First-principles data

Calculations on a H_{i}-V_{Si} pair in 4H-SiC (4H polytype, charge -3, Cs symmetry, atom: the defect's H, with 1 C as neighbours) with r2SCAN meta-GGA (remark: further local modes may be missing) yield a largest wavenumber from the one-atom partial Hessian (rest of the lattice frozen) of 2828 1/cm, a second-highest vibrational wavenumber from the single-atom partial Hessian (all other atoms frozen) of 958 1/cm and a single-atom vibrational frequency in the softest direction with all other atoms frozen of 945 1/cm.

Calculations on a Co atom (bonded to 3 C and N, and to Si and Ni of the surface) of intact adsorbed Co(CO)3(NO) on bare NiSi(010), in the setting Pnma, whose b is the shortest axis (coverage 0.89 per nm²) with r2SCAN ΔSCF on r2SCAN+rVV10 geometries (remark: its lab check passed, but had no case like this; the thin slab distorts; the surface is metastable, as it has a lower form; partly dissociated, with a bond stretched by over 18%; its calibration, in a metal, may not carry over; a bond of the surface opens; less sure for a transition metal in a compound) yield an EB(Co 2p3/2) (EF = 0, calibrated to one experimental line) of 779.71 eV.

With HSE06 hybrid DFT, we obtain for an Al_{Nb} center in ζ-Nb2O5 (remark: the host's gap is unsure) a (0/−2) level relative to the valence band maximum of 1.25 eV and a (0/−2) level's depth below the conduction band minimum of 2.92 eV.

With HSE06 + Boltzmann transport with a constant mean free path, we obtain for I in Immm, no. 71 (r2SCAN structure, axes a < b < c) (remark: the same calculation in r2SCAN missed its lab check; without dispersion, so weakly bound layers or chains may lie too far apart; the lattice has imaginary phonons at 295 K in one or more functionals; so anisotropic that a polycrystal's value can lie far from the mean; numerically unsure, as it hardly conducts in one direction) an apparent carrier density 1/(e·abs(⟨RH⟩)) at 295 K of 1.19 ×10²² cm⁻³.

Calculations on Nd(Hf) substitutional point defect at the 180° domain wall with (010) wall plane in FE orthorhombic Pca2_1 Hf0.5Zr0.5O2 (with the tetragonal pattern reversed and the polar layers in register, which is locally Pbca, cations ordered in planes that alternate along c, charge -1, defect at (0, 0, 0) of the non-polar parent's cell, one defect per 53 Å² of wall) with HSE06 on r2SCAN+rVV10 geometries (remark: not checked against measurements; uncorrected for its images' field, which can attract the wall) yield a trapping energy of the defect at the domain wall, positive if attractive of 0.070 eV and an absolute value of the defect energy difference between the two domains of 0.000 eV.

Calculations on a Si dangling bond (backed by two Si and one O) near the interface of HfO2/SiO2 on Si(001) (model 2) (0.5 Å into the Si from interface 1, the upper (001) face of Si against SiO2, total charge +1, reaction: Si-H + H on an anion → bare Si + H2) with r2SCAN meta-GGA (remark: one path at one site in one model; the same calculation in HSE06 missed its lab check) yield a transition-state energy ETS referenced to an isolated neutral DB, H2(g) and a hole at the silicon valence band edge of 0.66 eV and a FS energy vs. bare neutral DB, H2(g) and a hole at the Si VB edge of -0.07 eV.

With HISS, we obtain for interstitial Ga in InGaZnO4 in P2/m (with its cations ordered, net spin 1 μB at charge +2 and 0 μB at charge +1, in a metastable form at charge +2) (remark: one charge is never the lowest (negative U); the same atoms are lower as another defect; such values missed their lab check) an optical ionization energy (vertical) for electron detrapping from charge +1 of 1.94 eV and a vertical PL energy, valence band hole captured by the defect at q = +1 of 2.10 eV.

Calculations on the reaction Ru(C5H5)* + H2 → RuH* + CpH on amorphous SiO2 with 4.1 OH per nm², carrying the product of O-H* + RuCp2 → O-Ru(C5H5)* + CpH (1.45 nm² cell, gas at 10 Pa) with transition-state theory on ωB97M-V//r2SCAN+rVV10 (remark: not checked against measurements; a lower path may exist; a structure isn't fully relaxed; one patch of a glass that a learned potential made; the precursor's own reaction is doubtful; the slab has a lower form) yield an Arrhenius activation energy of the reaction from the adsorbed state at 250 °C of 1.56 eV, a log10 of the forward rate constant from the adsorbed state (s⁻¹) at 250 °C of -2.6, a lg(k_rev/s⁻¹), T = 250 °C of 5.3 and a log10(r_fwd / s⁻¹) per site at 250 °C, reverse reaction neglected of -9.8.

With HSE06 on r2SCAN geometries, we obtain for a Ga atom (bonded to 5 O at 1.88 to 2.01 Å) in amorphous multicomponent oxide with In, Ga and Zn cations in a mole ratio of 2:1:1 (defect-free, quenched sample 7) (remark: such values missed their lab check; a learned potential made the glass; the sign means little, as η is near 1) a quadrupole interaction constant C_Q of the ⁷¹Ga nucleus of -8.8 MHz.

With RPBE//rev-vdW-DF2, we obtain for the reaction Mo((CH3)3CN)(N(CH3)2)2* → Mo((CH3)3CN)(N(CH3)2)* + N(CH3)2* on Mo(110) (remark: this method puts whole depositions too far uphill) a reaction energy for separately adsorbed reactants and products of -0.21 eV.

Calculations on polar orthorhombic (Pca21) Hf0.5Zr0.5O2 with Ga on 3.12% of the cation sites, Sc on 3.12% of the cation sites and compensating vacancies on 1.56% of the O sites (stress-free, one quasi-random Hf15Zr15GaScO63 cell) with r2SCAN meta-GGA (remark: not checked against measurements) yield an a of 5.256 angstrom, a b lattice parameter of 5.044 angstrom and a c-axis lattice parameter of 5.080 angstrom.

With ωB97X-D3(BJ), we obtain for gaseous InCl3⁺ (doublet, cation of: indium trichloride) a shortest center-to-ligand In-Cl distance of 2.211 angstrom, a max. central atom-ligand distance d(In-Cl) of 2.354 angstrom, a smallest ∠(Cl–In–Cl) of 70 degrees and a maximum bond angle θ(Cl-In-Cl) of 145 degrees.

With r2SCAN+rVV10, we obtain for MoO2Cl2 adsorbed on Si(100)-2×1 fully covered by H–Si–Si–OH dimers with the same orientation along the row (1.18 nm² cell) (remark: not checked against measurements) an adsorption energy of the intact molecule, negative when bound of -0.95 eV.

Calculations on the gas-phase dissociation ScCl3(OH2)⁺ → ScCl2(OH2) + Cl⁺ with ωB97M-V//ωB97X-D3(BJ) (remark: not checked against measurements) yield a fragmentation energy at 0 K of 7.91 eV.

Calculations on gaseous FeBr(CO)3⁻ (triplet, anion of: bromotricarbonyliron) with ωB97X-D3(BJ) yield an interatomic distance d(Fe-Br) of 2.396 angstrom, a central atom–ligand distance d(Fe–C) of 1.825 angstrom, a θ(Br–Fe–C) of 119 degrees, a smallest ∠(C–Fe–C) of 98 degrees and a maximum bond angle θ(C-Fe-C) of 99 degrees.

With r2SCAN+rVV10, we obtain for Cu_6 cluster on β-Si3N4(10-10) with 4.5 NH2 and 4.5 NH groups per nm² (lowest form found, unreacted with the surface) (remark: this method missed its lab check; may include a change of the surface itself) a cluster binding energy per atom vs. separated adatoms on the surface (positive = bound) of 1.41 eV and an E_(N−1) + E1 − EN (adsorbed clusters and isolated adatom) of 1.99 eV.